{"compound": "SrCuScSe3", "space_group": "Cmcm", "method": "r2SCAN meta-GGA", "Sr RMS displacement per axis at 298 K [Å]": 0.116, "Cu RMS displacement per axis at 298 K [Å]": 0.117, "Sc RMS displacement per axis at 298 K [Å]": 0.096, "Se RMS displacement per axis at 298 K [Å]": 0.092}
{"compound": "ZrPN3", "space_group": "C2/c", "method": "r2SCAN meta-GGA", "Zr RMS displacement per axis at 298 K [Å]": 0.063, "P RMS displacement per axis at 298 K [Å]": 0.052, "N RMS displacement per axis at 298 K [Å]": 0.066}
{"compound": "Cr4OF11", "space_group": "C2", "method": "r2SCAN+U", "Cr RMS displacement per axis at 298 K [Å]": 0.065, "O RMS displacement per axis at 298 K [Å]": 0.088, "F RMS displacement per axis at 298 K [Å]": 0.093}
{"compound": "Hf2ZrPd4Sb4", "space_group": "I-42m", "method": "r2SCAN meta-GGA", "Hf RMS displacement per axis at 298 K [Å]": 0.071, "Zr RMS displacement per axis at 298 K [Å]": 0.070, "Pd RMS displacement per axis at 298 K [Å]": 0.077, "Sb RMS displacement per axis at 298 K [Å]": 0.076}
{"compound": "xenotime YPO4", "space_group": "I4_1/amd", "method": "r2SCAN meta-GGA", "Y RMS displacement per axis at 298 K [Å]": 0.062, "P RMS displacement per axis at 298 K [Å]": 0.060, "O RMS displacement per axis at 298 K [Å]": 0.082}
{"compound": "Mg4Te3Se", "space_group": "P-4m2", "method": "r2SCAN+rVV10", "Mg RMS displacement per axis at 298 K [Å]": 0.136, "Te RMS displacement per axis at 298 K [Å]": 0.127, "Se RMS displacement per axis at 298 K [Å]": 0.120}
{"compound": "Zn2SnSe4", "space_group": "I-4", "method": "r2SCAN+rVV10", "Zn RMS displacement per axis at 298 K [Å]": 0.118, "Sn RMS displacement per axis at 298 K [Å]": 0.099, "Se RMS displacement per axis at 298 K [Å]": 0.106}
{"compound": "2H-PbI2", "method": "r2SCAN+rVV10", "Pb RMS displacement per axis at 298 K [Å]": 0.178, "I RMS displacement per axis at 298 K [Å]": 0.177}
{"compound": "NbSiO4", "space_group": "I4_1/amd", "method": "r2SCAN meta-GGA", "Nb RMS displacement per axis at 298 K [Å]": 0.050, "Si RMS displacement per axis at 298 K [Å]": 0.056, "O RMS displacement per axis at 298 K [Å]": 0.077}
{"compound": "BaCuTe2O7", "space_group": "Ama2", "method": "r2SCAN meta-GGA", "Ba RMS displacement per axis at 298 K [Å]": 0.087, "Cu RMS displacement per axis at 298 K [Å]": 0.078, "Te RMS displacement per axis at 298 K [Å]": 0.067, "O RMS displacement per axis at 298 K [Å]": 0.091}
{"compound": "Li2PdGa", "space_group": "F-43m", "method": "r2SCAN meta-GGA", "Li RMS displacement per axis at 298 K [Å]": 0.127, "Pd RMS displacement per axis at 298 K [Å]": 0.100, "Ga RMS displacement per axis at 298 K [Å]": 0.100}
{"compound": "ZnNiMnF6", "space_group": "P-31c", "method": "r2SCAN+U", "Zn RMS displacement per axis at 298 K [Å]": 0.089, "Ni RMS displacement per axis at 298 K [Å]": 0.082, "Mn RMS displacement per axis at 298 K [Å]": 0.084, "F RMS displacement per axis at 298 K [Å]": 0.103}
{"compound": "RbSmO2", "space_group": "R-3m", "method": "r2SCAN meta-GGA", "Rb RMS displacement per axis at 298 K [Å]": 0.112, "Sm RMS displacement per axis at 298 K [Å]": 0.071, "O RMS displacement per axis at 298 K [Å]": 0.085}
{"compound": "PdPS", "space_group": "Pbcn", "method": "r2SCAN+rVV10", "Pd RMS displacement per axis at 298 K [Å]": 0.083, "P RMS displacement per axis at 298 K [Å]": 0.081, "S RMS displacement per axis at 298 K [Å]": 0.086}
{"compound": "CaMg2MnS4", "space_group": "I4/mmm", "method": "r2SCAN meta-GGA", "Ca RMS displacement per axis at 298 K [Å]": 0.085, "Mg RMS displacement per axis at 298 K [Å]": 0.109, "Mn RMS displacement per axis at 298 K [Å]": 0.113, "S RMS displacement per axis at 298 K [Å]": 0.089}
{"compound": "Ca2PI", "space_group": "R-3m", "method": "r2SCAN+rVV10", "Ca RMS displacement per axis at 298 K [Å]": 0.103, "P RMS displacement per axis at 298 K [Å]": 0.097, "I RMS displacement per axis at 298 K [Å]": 0.119}
{"compound": "Sr2SnIrO6", "space_group": "P21/c", "method": "r2SCAN meta-GGA", "Sr RMS displacement per axis at 298 K [Å]": 0.082, "Sn RMS displacement per axis at 298 K [Å]": 0.056, "Ir RMS displacement per axis at 298 K [Å]": 0.051, "O RMS displacement per axis at 298 K [Å]": 0.088}
{"compound": "Hf2ZrC3", "space_group": "P-3m1", "method": "r2SCAN meta-GGA", "Hf RMS displacement per axis at 298 K [Å]": 0.047, "Zr RMS displacement per axis at 298 K [Å]": 0.048, "C RMS displacement per axis at 298 K [Å]": 0.059}
{"compound": "Cs2BaThS4", "space_group": "P2/m", "method": "r2SCAN+rVV10", "Cs RMS displacement per axis at 298 K [Å]": 0.151, "Ba RMS displacement per axis at 298 K [Å]": 0.105, "Th RMS displacement per axis at 298 K [Å]": 0.087, "S RMS displacement per axis at 298 K [Å]": 0.106}
{"compound": "AgCuSe", "space_group": "Cmcm", "method": "r2SCAN meta-GGA", "Ag RMS displacement per axis at 298 K [Å]": 0.223, "Cu RMS displacement per axis at 298 K [Å]": 0.161, "Se RMS displacement per axis at 298 K [Å]": 0.139}
{"compound": "CoNb2S6", "space_group": "P-1", "method": "r2SCAN+rVV10", "Co RMS displacement per axis at 298 K [Å]": 0.105, "Nb RMS displacement per axis at 298 K [Å]": 0.082, "S RMS displacement per axis at 298 K [Å]": 0.092}
{"compound": "BiCu2O2(PO4)", "space_group": "Pnma", "method": "r2SCAN meta-GGA", "Bi RMS displacement per axis at 298 K [Å]": 0.082, "Cu RMS displacement per axis at 298 K [Å]": 0.082, "P RMS displacement per axis at 298 K [Å]": 0.070, "O RMS displacement per axis at 298 K [Å]": 0.095}
{"compound": "Rb4CuSi2O7", "space_group": "P-1", "method": "r2SCAN meta-GGA", "Rb RMS displacement per axis at 298 K [Å]": 0.135, "Cu RMS displacement per axis at 298 K [Å]": 0.106, "Si RMS displacement per axis at 298 K [Å]": 0.100, "O RMS displacement per axis at 298 K [Å]": 0.133}
{"compound": "Mn2InCr3Se8", "space_group": "R-3m", "method": "r2SCAN meta-GGA", "Mn RMS displacement per axis at 298 K [Å]": 0.100, "In RMS displacement per axis at 298 K [Å]": 0.106, "Cr RMS displacement per axis at 298 K [Å]": 0.086, "Se RMS displacement per axis at 298 K [Å]": 0.092}